Within B2GP-PLYP-D3(BJ)//ωB97X-D3(BJ), the gas-phase dissociative electron attachment e⁻ + Li(dmae) → Li⁻ + dmae (dmae: 2-dimethylaminoethoxo) (remark: not checked against measurements) is found to have a thermochemical threshold energy at 0 K of 3.89 eV.
the gas-phase dissociative electron attachment e⁻ + NbMe4 → NbMe3 + CH3⁻ was studied in ωB97M-V//ωB97X-D3(BJ) (remark: not checked against measurements), where its thermochemical threshold energy at 0 K equals 2.86 eV.
Within ωB97M-V//ωB97X-D3(BJ), the gas-phase dissociative ionization e⁻ + Sn(OtBu)3 → Sn(OtBu)2 + OtBu⁺ (rearranged) + 2 e⁻ (remark: not checked against measurements) is found to have a thermochemical threshold energy at 0 K of 7.30 eV.
Within PBE0-D3(BJ)//ωB97X-D3(BJ), the gas-phase ion-pair formation e⁻ + GeF4(thf) → GeF4⁻ + THF⁺ + e⁻ (thf: tetrahydrofuran) (remark: not checked against measurements) is found to have a thermochemical threshold energy at 0 K of 8.09 eV.
the gas-phase dissociative electron attachment e⁻ + GaHFCl → GaHCl⁻ + F was studied in B2GP-PLYP-D3(BJ)//ωB97X-D3(BJ) (remark: not checked against measurements), where its thermochemical threshold energy at 0 K equals 3.55 eV.
Within PBE0-D3(BJ)//ωB97X-D3(BJ), the reaction WO2(NH2)(g) + e⁻ → WO2(g) + NH2⁻(g) (remark: not checked against measurements) is found to have a thermochemical threshold energy at 0 K of 4.11 eV.
the gas-phase dissociative ionization e⁻ + SiMe2I → SiMe2⁺ + I + 2 e⁻ was studied in CCSD(T)//ωB97X-D3(BJ) (remark: not checked against measurements), where its thermochemical threshold energy at 0 K equals 10.09 eV.
Within ωB97M-V//ωB97X-D3(BJ), the gas-phase dissociative electron attachment e⁻ + MoO2Cl2(OMe2) → MoOCl2(OMe2) + O⁻ (remark: not checked against measurements) is found to have a thermochemical threshold energy at 0 K of 3.87 eV.
Within r2SCAN-D4//ωB97X-D3(BJ), dissociative ionization of gaseous Au(OH) to Au + OH⁺ + 2 e⁻ by electron impact (remark: not checked against measurements) is found to have a thermochemical threshold energy at 0 K of 15.48 eV.
the gas-phase dissociative ionization e⁻ + SiH(OSiH3) → Si(OSiH3) + H⁺ + 2 e⁻ was studied in CCSD(T)//ωB97X-D3(BJ) (remark: not checked against measurements), where its thermochemical threshold energy at 0 K equals 16.75 eV.
the gas-phase dissociative electron attachment e⁻ + B(tBu)Cl2 → B(tBu)Cl⁻ + Cl was studied in r2SCAN-D4//ωB97X-D3(BJ) (remark: not checked against measurements), where its thermochemical threshold energy at 0 K equals 4.61 eV.
Within CCSD(T)//ωB97X-D3(BJ), the gas-phase electron-impact dissociative ionization e + W(CO)2(NH3) → W(CO)2⁺ + NH3 + 2e (remark: not checked against measurements; a ground state's spin is unsure) is found to have a thermochemical threshold energy at 0 K of 8.83 eV.